## Zr(NEtMe)4 adsorbed on bare Pd(111), non-dissociative adsorption, θ = 0.61 nm⁻²
vdW-DF2 results
remark: the same calculation in r2SCAN+rVV10 missed its lab check
adsorption energy, negative when adsorption is favourable: -1.94 eV

## F out-diffusion at Sc-terminated ScSi(010), lattice axes ordered c < a < b, the least strongly bound of 10.3 F/nm² adsorbed atoms (6 per cell), the others staying on the surface, from its preferred site 2.15 to 4.3 Å below the surface up to its preferred site in the top 2.15 Å
r²SCAN+rVV10 + harmonic transition-state theory on rescaled rev-vdW-DF2 geometries and vibrations results
remark: not checked against measurements; a whole plane shifted sideways, so it may depend on the slab's size; the saddle leads to a state with a displaced host atom; the saddle leads to a state with another adatom moved
common logarithm of the first-order rate constant (s⁻¹) at 200 °C: -2.9
common logarithm of the first-order rate constant (s⁻¹) at 300 °C: -0.1
common logarithm of the first-order rate constant (s⁻¹) at 400 °C: 1.8

## H_i in a-In-La-O (In:La = 5:1)
HISS results
remark: a learned potential made the glass; not checked against measurements; some of its traps are shallow in r2SCAN, and may ionise in a larger cell
SD over sites of E(OH beside 2 trapped e⁻) − E(hydride) at q = -1: 0.34 eV

## amorphous SiO2 with 4.1 OH per nm², reaction O-H* + SiH3Cl → O-SiH3* + HCl (first ligand exchange), 1.45 nm² cell
r²SCAN+rVV10 results
remark: one patch of a glass that a learned potential made; charges from the smooth valence density
AIM charge of the reacting O atom in the transition structure: -1.53 e
AIM charge of the reacting H atom in the transition structure: 0.70 e
AIM charge of the reacting Si atom in the transition structure: 2.70 e
AIM charge of the reacting Cl atom in the transition structure: -0.75 e

## Ir(CH$_{2}$CHCH$_{2}$)(CO)$_{3}$* → Ir(CO)$_{3}$* + CH$_{2}$CHCH$_{2}$* on Ir(100)
RPBE//rev-vdW-DF2 results
remark: it probably has a faster way to split
forward barrier E$_{a}$,fwd, referenced to the adsorbed reactant: 0.42 eV
transition-state energy relative to the gas-phase reactant: -2.57 eV

## gas-phase ligand exchange MoH2Cp2 + Al(N(CH3)2)3 → MoH(N(CH3)2)Cp2 + AlH(N(CH3)2)2
transition-state theory with Eckart tunneling on PBE0-D3(BJ)//ωB97X-D3(BJ) results
remark: not checked against measurements
decadic logarithm of the reaction rate constant in cm³ per molecule per second at 100 °C in the high-pressure limit: -30.5
decadic logarithm of the reaction rate constant in cm³ per molecule per second at 200 °C in the high-pressure limit: -27.6
decadic logarithm of the reaction rate constant in cm³ per molecule per second at 300 °C in the high-pressure limit: -25.7
decadic logarithm of the reaction rate constant in cm³ per molecule per second at 400 °C in the high-pressure limit: -24.3

## AlN, Ge incorporated on the Al sublattice paired with Ge incorporated on the Al sublattice, charge 0, atom: N with 1 Ge at 1.81 Å and 3 Al at 1.85 to 2.00 Å, 1.8 Å from the defect
r²SCAN results
N Bader charge q (ground state): -2.11 e
Δq$_{Bader}$(N) relative to the pristine bulk: 0.30 e

## c-In$_{2}$O$_{3}$, W incorporated on the In sublattice paired with Al incorporated on the In sublattice, q = +3, 6-fold coordinated In site, host In–O bond lengths 2.13–2.23 Å
r²SCAN results
remark: such values missed their lab check
defect-induced change in the 1s binding energy of one oxygen atom 1.1 Å from the center of the defect (initial-state model, relative to the perfect crystal): 1.33 eV
defect-induced change in the 1s binding energy of one oxygen atom 1.5 Å from the center of the defect (initial-state model, relative to the perfect crystal): 1.91 eV
defect-induced change in the 1s binding energy of one oxygen atom 2.3 Å from the center of the defect (initial-state model, relative to the perfect crystal): 0.92 eV
defect-induced change in the 1s binding energy of one oxygen atom 2.6 Å from the center of the defect (initial-state model, relative to the perfect crystal): 0.90 eV
defect-induced change in the 1s binding energy of one oxygen atom 2.8 Å from the center of the defect (initial-state model, relative to the perfect crystal): 2.02 eV
initial-state O 1s core-level binding-energy shift relative to the perfect crystal (single atom 2.9 Å from the defect center, lower value of the 2 inequivalent sites at that distance): 1.47 eV

## GaN, P incorporated on the N sublattice paired with Li incorporated on the Ga sublattice, charge -1, spin 1/2, about C3v symmetry, nucleus: Li with 3 N at 1.95 to 1.96 Å, 1 P at 2.37 Å and 3 Ga at 2.69 Å, part of the defect, 2.37 Å from the atom with the most spin
PBEsol on HSE06 geometries results
a$_{iso}$(⁷Li): 1.30 MHz
axial component b of the ⁷Li hyperfine tensor (A∥ = A$_{iso}$ + 2b): 1.66 MHz
e²qQ/h for ⁷Li: -0.35 MHz
N↑ − N↓ in the atom's Voronoi cell: 0.040 electrons

## bare monoclinic HfO2(-111), O atom (bonded to C) of intact adsorbed CO, coverage 0.76 per nm²
HSE06 ΔSCF on r²SCAN+rVV10 geometries results
remark: its lab check passed, but had no case like this; less sure, as electrons probably drifted into a level that the hole pulls down
BE(O 1s) relative to E$_{vac}$ of the surface prior to adsorption (single-line experimental calibration): 541.09 eV
oxygen 1s core-electron binding energy shift (ΔCEBE) from the same level in the substrate: 5.60 eV

## bare Rh(111), surface Rh atom (bonded to 9 Rh, and to 2 C of the adsorbate; 0.2 Å above the adsorbate-free surface's top heavy atom; one of 2 alike) beside reacted RuCp2 (split into C5H5Ru (on Rh) and C5H5 (on Rh)), coverage 1.01 per nm²
r²SCAN ΔSCF on r²SCAN+rVV10 geometries results
remark: its lab check passed, but had no case like this; other products may be lower
Rh 3d5/2 core-level binding energy (CLBE, Fermi-level reference, aligned to one measured peak): 307.22 eV
rhodium 3d5/2 core-electron binding energy shift (ΔCEBE) from the same level in the substrate: 0.00 eV
initial-state term of ΔE$_{B}$(Rh 3d5/2) relative to the substrate line: -0.25 eV
final-state term of ΔE$_{B}$(Rh 3d5/2) relative to the substrate peak: 0.25 eV

## amorphous Y2O3, reaction Y-O + H2 → Y-H + H-O of one molecule with one Y-O bond, at one 2.32 Å bond picked for a low transition state, with the attacked Y bonded to 6 O, and the leaving O to 3 Y at angles of 96° and 131° to the bond
r²SCAN+rVV10 results
remark: this method missed its lab check on reaction energies; a learned potential made the glass; other bonds change too; the search is unsure in glasses with a metal
reaction energy ΔE referenced to the isolated molecule and the bare glass, negative if favorable: 0.13 eV

## (CH₃)₂NNH₂(ads) → CH₃N(CH₃)NH(ads) + H(ads) on the Pt(111) surface
r²SCAN+rVV10//rev-vdW-DF2 results
remark: the same calculation in rev-vdW-DF2 missed its lab check
forward barrier E$_{a}$,fwd, referenced to the adsorbed reactant: 0.82 eV
transition-state energy relative to the gas-phase reactant: -1.17 eV

## fcc Cu Σ11 (332)[1$\bar{1}$0] symmetric tilt grain boundary containing Mg solute, lowest-energy site, one solute atom per 1.20 nm²
r²SCAN results
minimum Mg-Cu distance from the solute: 2.57 Å
net Bader charge of the Mg solute: 1.58 e
Voronoi cell volume of the Mg solute: 13.9 Å3

## reaction SiH3N(CH3)2* → N(CH3)2* + SiH3* on Si-terminated Mo3Si(110) precovered with 3.7 N(CH3)2 per nm², surface cell area 1.35 nm²
r²SCAN+rVV10//rev-vdW-DF2 results
remark: the same calculation in rev-vdW-DF2 missed its lab check on clean surfaces' barriers; the layer rearranges into a higher form than its reference, and a lower one may exist; the search may have missed a lower arrangement of the layer
forward barrier E$_{a}$,fwd, referenced to the adsorbed reactant: 1.31 eV
transition-state destabilization relative to the clean surface, both energies referenced to the gas (positive = less stable): 0.57 eV

## theta-Al$_{2}$O$_{3}$, Si incorporated on the Al sublattice, charge 0, spin 1/2, on the Al site with 4 O at a mean 1.77 Å, about C1 symmetry, nucleus: O with 1 Si at 1.70 Å and 2 Al at 1.82 to 1.83 Å, 1.7 Å from the atom with the most spin
HSE06 results
remark: this charge is never the stable one
¹⁷O isotropic hyperfine coupling constant: -170 MHz
anisotropic ¹⁷O hyperfine coupling constant b (A∥ = a + 2b): -14.7 MHz
e²qQ/h for ¹⁷O: 3.77 MHz
electric field gradient asymmetry parameter: 0.77
N↑ − N↓ in the atom's Voronoi cell: 0.104 electrons
local s-channel spin population (PAW-sphere projection): 0.018 electrons